First-principles data

At the r2SCAN-D4//ωB97X-D3(BJ) level, gaseous AlCl2(NCO) (name: dichloro(isocyanato)aluminium) (remark: not checked against measurements) shows a vertical ionization energy of 10.69 eV, an adiabatic ionization energy of 10.66 eV, an adiabatic electron affinity of 1.51 eV and an anion vertical detachment energy of 2.76 eV.
According to HSE06-D3//r2SCAN+rVV10, 2,2,6,6-tetramethyl-3,5-heptanedione (enol) adsorbed on Si(100)-(2×1), with one OH and one H on each dimer, and every OH on the same side of the row (molecular adsorption, coverage 0.42 nm⁻²) (remark: not checked against measurements) has an adsorption energy (negative if bound) of -0.88 eV.
According to HSE06 on r2SCAN geometries, an O atom (bonded to 3 In and 1 Ga; 3.22 Å from the defect) at interstitial H (charge -1; as H on metal; nearest metals In at 1.8 Å, In at 2.0 Å, Ga at 2.8 Å, In at 3.0 Å and Ga at 3.1 Å) in amorphous In-Ga oxide (In:Ga = 3:1) (remark: such values missed their lab check; a learned potential made the glass; usually not the lowest form at this charge) has a quadrupole coupling C_Q of ¹⁷O of 1.73 MHz.
At the optB88-vdW//r2SCAN+rVV10 level, FC6H4NH2 adsorbed on bare Mo(110) (1.12 nm² cell) (remark: not checked against measurements) shows a molecular adsorption energy (negative if bound) of -2.78 eV.
At the PBEsol on HSE06 geometries level, a B atom occupying a Ga lattice site adjacent to interstitial N in α-gallium(III) nitride (charge +2, spin 1/2, about Cs symmetry, nucleus: B with 3 N at 1.45 to 1.47 Å, part of the defect, 1.45 Å from the atom with the most spin) shows an isotropic ¹¹B hyperfine coupling a of -13.9 MHz, an axial ¹¹B hyperfine coupling b (A∥ = a + 2b) of 2.20 MHz, a quadrupole coupling eQVzz/h of ¹¹B of 3.85 MHz and a net spin on the atom (in its Voronoi cell) of -0.003 electrons.
At the r2SCAN meta-GGA level, wurtzite GaN with 33.3% Gd on the cation sublattice ((0001) film, -2% biaxial strain, one Ga<sub>32</sub>Gd<sub>16</sub>N<sub>48</sub> SQS) (remark: the same calculation in HSE06 missed its lab check; 4f levels left out) shows a theoretical band gap (counting any defect levels) of 2.16 eV.
According to r2SCAN+rVV10, the Cr(001)/P4mm-BaTiO<sub>3</sub>(001)/Cr(001) junction in short circuit (17 cation planes thick, ending in BaO, bcc Cr strained to fit the film, abrupt single-domain model, polarity named as it started, planes counted from the interface that the polarization points away from) (remark: not checked against measurements; the film lost most of its polarization as it relaxed) has a mean cation Bader charge in cation plane 13 of 1.56 e, a mean cation Bader charge in cation plane 14 of 2.24 e, a mean cation Bader charge in cation plane 15 of 1.56 e, a mean cation Bader charge in cation plane 16 of 2.19 e and a mean cation Bader charge in cation plane 17 of 1.44 e.
At the harmonic transition-state theory on rev-vdW-DF2 level, the reaction Rh(C2H5)Cl2* → Rh(C2H4)Cl2* + H* on Rh(111) (remark: this method missed its lab check on barriers) shows a log10 of the forward rate constant in s⁻¹ (200 °C) of 8.2, a log10 of the forward rate constant in s⁻¹ (300 °C) of 9.0, a log10 of the forward rate constant in s⁻¹ (400 °C) of 9.6 and a log10 of the backward rate constant in s⁻¹ (300 °C, per site at unit coverages) of 5.1.
At the RPBE//rev-vdW-DF2 level, the reaction Co(EtCp)* + H* → Co* + EtCpH* on Si-terminated CoSi2(111) (EtCpH: 1-ethylcyclopentadiene) (remark: this method puts whole depositions too far uphill) shows a reaction energy (each species adsorbed separately) of 1.26 eV.
According to transition-state theory on r2SCAN+rVV10, the reaction [C4H9S]* + Hf(OtBu)4 → OtBu* + [C4H9S]Hf(OtBu)3* (Hf(OtBu)4 = tetrakis(tert-butoxo)hafnium) at a full inhibitor layer of butanethiol (bound by BuSH → C4H9S* + ½ H2; 6.1 per nm²), less one molecule per cell, on Cu (111), bare (1.48 nm² supercell, gas pressure 10 Pa) (remark: not checked against measurements; a higher saddle may lie on the way; a surface atom is drawn up, over an unknown barrier; an inhibitor lifts off the surface, over an unknown barrier; an unconfirmed saddle; with estimated vibrations) has a log10 of the prefactor of the reaction from the adsorbed state in s⁻¹ (250 °C) of 12.7 and a log10 of the rate constant of the reaction from the adsorbed state in s⁻¹ (250 °C) of -17.8.
According to transition-state theory on rev-vdW-DF2//r2SCAN+rVV10, the reaction [C6H6N]* + HfCl4 → Cl* + [C6H6N]HfCl3 at a full inhibitor layer of aniline (bound by aniline + OH* → C6H6N* + H2O; 2.7 per nm²) on amorphous MoO<sub>3</sub> slab with a surface OH density of 4.1 per nm², modeling the native oxide on molybdenum (1.46 nm² supercell, gas pressure 10 Pa) (remark: not checked against measurements; from a constrained structure, not a true saddle; one patch of a glass that a learned potential made; the products lie above the transition state; with estimated vibrations) has a log10 of the rate constant of the reaction from the adsorbed state in s⁻¹ (250 °C) of -2.2.
According to r2SCAN + Boltzmann transport with a constant mean free path, Cu<sub>2</sub>Cd Laves phase (P6<sub>3</sub>/mmc) (DFT-r2SCAN optimised crystal structure) (remark: this method missed its lab check; the bands' parts of the mean Hall coefficient nearly cancel, so unequal scattering could change even its sign) has an apparent carrier density from the size of the mean Hall coefficient at 295 K of 9.62 ×10²² cm⁻³ and a Hall mobility at 295 K per nm of mean free path of 0.683 cm²/(V s).
According to r2SCAN+rVV10 on r2SCAN geometries, an interstitial Cu solute atom in hydrogenated amorphous silicon carbonitride SiCN:H (39% H) (q = +1, mean over supercells) (remark: not checked against measurements; the glass is a bond-switching model) has a barrier to migrate 10 Å from its lowest site of 1.41 eV.
According to r2SCAN meta-GGA, an O atom (bonded to 2 Ga and 1 Zn; 3.05 Å from the defect) at an O vacancy (charge 0; the missing O was bonded to 1 Ga and 3 Zn; nearest metals Zn at 1.5 Å, Ga at 1.7 Å, Zn at 1.8 Å, Zn at 2.5 Å and Ga at 3.3 Å) in amorphous ternary oxide containing gallium and zinc in a mole ratio of 1 to 1 (remark: not checked against measurements; a learned potential made the glass; with the core hole its sign may differ) has an initial-state O 1s binding-energy shift (relative to its element's mean in the defect-free film) of -0.15 eV and an initial-state O 1s binding-energy shift (relative to the same atom without the defect) of -0.18 eV.
At the HSE06 hybrid DFT level, V_O–Cl complex near the a-Al<sub>2</sub>O<sub>3</sub>/a-InGaZnO<sub>4</sub> interface (6.4 Å deep in a-InGaZnO<sub>4</sub>, measured from interface 1) (remark: one site in one model; a metastable level; the glass itself may hold the carrier; includes a wider rearrangement of the stack; this method missed its lab check) shows a transition level above valence band of amorphous InGaZnO4 (+2/+1) of 0.96 eV.
According to r2SCAN+rVV10, vacancy-compensated Gd-doped HfO<sub>2</sub> (monoclinic, P21/c) with 12.5% Gd on cation sites and 3.12% vacancies on O sites (unstressed, disorder represented by a single Hf<sub>28</sub>Gd<sub>4</sub>O<sub>62</sub> quasirandom cell) (remark: not checked against measurements) has a shortest edge of the pseudocubic cell of 5.148 Å, a middle edge of the pseudocubic cell of 5.210 Å and a longest edge of the pseudocubic cell of 5.302 Å.